| crystal | symmetry | functional | result |
|---|---|---|---|
| Ho5 S5 Si1 | No. 12 | r2SCAN | calculated density 6.56 g/cc; ΔE vs. competing phases -5 meV per atom; DOS(EF) 0.18 per eV per atom |
| Ga1 S3 Sb1 | No. 36 | HSE06+D3 | calculated Eg (direct) 1.73 eV; calculated density 4.52 g/cc; ΔE vs. competing phases 130 meV per atom |